r2SCAN run on Mg3Ag2Y2 in C2/m finished: theoretical density = 4.748 g/cm^3, mean nearest-neighbor separation = 2.846 Å, lattice constant a = 10.16 Å, cell length b = 4.643 Å, unit-cell edge length c = 7.468 Å, β (conventional cell) = 112.1 °
r2SCAN run on Mg2GaBiN4 in Pmc21 finished: theoretical density = 5.873 g/cm^3, mean nearest-neighbor separation = 2.020 Å, lattice constant a = 6.734 Å, cell length b = 5.911 Å, unit-cell edge length c = 5.445 Å, average distance from Bi to its 4 nearest neighbors = 2.138 Å
PBEsol run on ordered Mg0.8Zn0.2S0.2Se0.8 in P1 finished: theoretical density = 3.444 g/cm^3, mean nearest-neighbor separation = 2.454 Å, lattice constant a = 5.822 Å, cell length b = 7.106 Å, unit-cell edge length c = 7.129 Å, average distance from Zn to its 4 nearest neighbors = 2.428 Å
HSE06 run on Al6P5As in C2 finished: theoretical density = 2.593 g/cm^3, mean nearest-neighbor separation = 2.377 Å, lattice constant a = 12.32 Å, cell length b = 5.509 Å, unit-cell edge length c = 7.791 Å, β (conventional cell) = 108.4 °
PBEsol run on ordered PuOI0.75Cl0.25 in I4mm finished: theoretical density = 8.597 g/cm^3, mean nearest-neighbor separation = 2.605 Å, lattice constant a = 5.526 Å, unit-cell edge length c = 18.43 Å, average distance from Cl to its 18 nearest neighbors = 3.778 Å, average distance from I to its 18 nearest neighbors = 3.884 Å
r2SCAN run on Hf3Zr2WSi6C12 in P31m finished: theoretical density = 6.508 g/cm^3, mean nearest-neighbor separation = 1.971 Å, lattice constant a = 5.703 Å, unit-cell edge length c = 11.00 Å, average distance from Zr to its 4 nearest neighbors = 2.166 Å, average distance from W to its 4 nearest neighbors = 1.969 Å
HSE06 run on ordered CaZn0.5Cd0.5As0.25P0.75 in Pm finished: theoretical density = 4.051 g/cm^3, mean nearest-neighbor separation = 2.691 Å, lattice constant a = 6.832 Å, cell length b = 4.168 Å, unit-cell edge length c = 10.03 Å, β (conventional cell) = 101.2 °
HSE06 run on Al3In2Sc2N7 in Cm finished: theoretical density = 5.646 g/cm^3, mean nearest-neighbor separation = 2.071 Å, lattice constant a = 9.739 Å, cell length b = 4.426 Å, unit-cell edge length c = 6.879 Å, β (conventional cell) = 98.54 °
r2SCAN run on Ag3CuSc4O8 in Imm2 finished: theoretical density = 5.302 g/cm^3, mean nearest-neighbor separation = 2.031 Å, lattice constant a = 3.218 Å, cell length b = 24.30 Å, unit-cell edge length c = 5.566 Å, average distance from Cu to its 2 nearest neighbors = 1.863 Å
r2SCAN run on Ni4TaZrSi4 in Cmmm finished: theoretical density = 7.864 g/cm^3, mean nearest-neighbor separation = 2.356 Å, lattice constant a = 5.167 Å, cell length b = 9.800 Å, unit-cell edge length c = 5.165 Å, average distance from Ta to its 16 nearest neighbors = 2.940 Å
r2SCAN run on TiTaP2 in Pc finished: theoretical density = 7.710 g/cm^3, mean nearest-neighbor separation = 2.499 Å, lattice constant a = 4.694 Å, cell length b = 4.693 Å, unit-cell edge length c = 6.149 Å, β (conventional cell) = 112.4 °
r2SCAN run on ordered Cu2Zn0.5Cd0.5AlTe4 in Amm2 finished: theoretical density = 5.624 g/cm^3, mean nearest-neighbor separation = 2.596 Å, lattice constant a = 8.533 Å, cell length b = 8.518 Å, unit-cell edge length c = 12.24 Å, average distance from Zn to its 4 nearest neighbors = 2.657 Å
HSE06 run on ordered Ba0.5Sr0.5Mg2Ti2O7 in Cm finished: theoretical density = 4.455 g/cm^3, mean nearest-neighbor separation = 1.961 Å, lattice constant a = 5.820 Å, cell length b = 16.30 Å, unit-cell edge length c = 5.796 Å, β (conventional cell) = 90.15 °
r2SCAN run on Al3YLa4O12 in P-1 finished: theoretical density = 6.346 g/cm^3, mean nearest-neighbor separation = 2.009 Å, lattice constant a = 5.505 Å, cell length b = 5.539 Å, unit-cell edge length c = 7.873 Å, average distance from Y to its 6 nearest neighbors = 2.175 Å
r2SCAN run on Ni3CuPt3Co in C2 finished: theoretical density = 14.45 g/cm^3, mean nearest-neighbor separation = 2.549 Å, lattice constant a = 5.251 Å, cell length b = 14.75 Å, unit-cell edge length c = 5.251 Å, β (conventional cell) = 92.30 °
PBEsol run on ScYLa2O6 in P2_1/c finished: theoretical density = 6.015 g/cm^3, mean nearest-neighbor separation = 2.172 Å, lattice constant a = 5.737 Å, cell length b = 5.920 Å, unit-cell edge length c = 10.02 Å, β (conventional cell) = 124.6 °
HSE06 run on ordered BaAl0.75In0.25SnH in P3m1 finished: theoretical density = 5.101 g/cm^3, mean nearest-neighbor separation = 2.249 Å, lattice constant a = 9.261 Å, unit-cell edge length c = 5.365 Å, average nearest-neighbor distance for indium atoms = 1.950 Å, average nearest-neighbor distance for aluminum atoms = 1.721 Å
r2SCAN run on ordered LaPtSi0.5Ge1.5 in Amm2 finished: theoretical density = 9.104 g/cm^3, mean nearest-neighbor separation = 2.666 Å, lattice constant a = 4.386 Å, cell length b = 4.431 Å, unit-cell edge length c = 17.16 Å, average distance from Ge to its 3 nearest neighbors = 2.521 Å
HSE06 run on ordered Si0.75Ge0.25O2 in P2_12_12 finished: theoretical density = 2.584 g/cm^3, mean nearest-neighbor separation = 1.621 Å, lattice constant a = 7.093 Å, cell length b = 7.165 Å, unit-cell edge length c = 7.203 Å, average distance from Si to its 4 nearest neighbors = 1.612 Å
r2SCAN run on HfCu2Mg2SiO8 in C2/m finished: theoretical density = 5.719 g/cm^3, mean nearest-neighbor separation = 1.881 Å, lattice constant a = 10.22 Å, cell length b = 5.897 Å, unit-cell edge length c = 5.858 Å, β (conventional cell) = 123.0 °
PBEsol run on TaSbO5 in Pmc2_1 (remark: doubtful: a reported test of magnetic order or of stability may not show what is said of it) finished: theoretical density = 6.588 g/cm^3
r2SCAN run on RuTa2ZrBa4O12 in R-3m finished: theoretical density = 7.361 g/cm^3, mean nearest-neighbor separation = 2.176 Å, lattice constant a = 5.873 Å, unit-cell edge length c = 29.35 Å, average distance from Ru to its 6 nearest neighbors = 2.112 Å, average distance from Ta to its 6 nearest neighbors = 2.004 Å
r2SCAN run on BaCaCoNaN in Imma finished: theoretical density = 4.082 g/cm^3, mean nearest-neighbor separation = 2.496 Å, lattice constant a = 7.161 Å, cell length b = 7.720 Å, unit-cell edge length c = 8.045 Å, average distance from Ba to its 2 nearest neighbors = 2.875 Å
r2SCAN+D3(BJ) run on Nb5Se2 in I4/mmm finished: theoretical density = 7.946 g/cm^3, mean nearest-neighbor separation = 2.732 Å, average distance from Se to its 6 nearest neighbors = 2.794 Å
r2SCAN run on VCaRbI4Cl2 in C2 finished: theoretical density = 3.497 g/cm^3, mean nearest-neighbor separation = 2.716 Å, lattice constant a = 7.051 Å, cell length b = 13.01 Å, unit-cell edge length c = 7.868 Å, β (conventional cell) = 96.75 °
r2SCAN run on TaMo8 in I4/mmm finished: theoretical density = 10.99 g/cm^3, mean nearest-neighbor separation = 2.721 Å, lattice constant a = 9.509 Å, unit-cell edge length c = 3.169 Å, average distance from Mo to its 8 nearest neighbors = 2.742 Å
r2SCAN run on CdZn3Mn3Sc2 in Cm finished: theoretical density = 6.945 g/cm^3, mean nearest-neighbor separation = 2.579 Å, lattice constant a = 8.457 Å, cell length b = 4.799 Å, unit-cell edge length c = 7.822 Å, β (conventional cell) = 122.0 °
PBEsol run on Ba3SrAu4Sn4 in C2/m finished: theoretical density = 8.147 g/cm^3, mean nearest-neighbor separation = 2.978 Å, lattice constant a = 20.51 Å, cell length b = 4.696 Å, unit-cell edge length c = 8.118 Å, β (conventional cell) = 113.3 °
r2SCAN run on NbV5Ta in P-1 finished: theoretical density = 8.528 g/cm^3, mean nearest-neighbor separation = 2.552 Å, lattice constant a = 5.374 Å, cell length b = 6.842 Å, unit-cell edge length c = 6.900 Å, average distance from Ta to its 8 nearest neighbors = 2.710 Å
r2SCAN run on ordered Ba0.25Ca0.25Sr0.5Cd in Pm finished: theoretical density = 4.345 g/cm^3, mean nearest-neighbor separation = 3.148 Å, average distance from Ba to its 7 nearest neighbors = 3.665 Å, average distance from Ca to its 7 nearest neighbors = 3.426 Å
r2SCAN run on Ru3Nb5 in Cmmm finished: theoretical density = 9.838 g/cm^3, mean nearest-neighbor separation = 2.746 Å, lattice constant a = 6.376 Å, cell length b = 9.011 Å, unit-cell edge length c = 4.511 Å, average distance from Nb to its 8 nearest neighbors = 2.761 Å
r2SCAN run on NiCoMo4W4 in P1 finished: theoretical density = 13.69 g/cm^3, mean nearest-neighbor separation = 2.649 Å, lattice constant a = 5.121 Å, cell length b = 5.122 Å, unit-cell edge length c = 6.317 Å, average distance from Co to its 14 nearest neighbors = 2.864 Å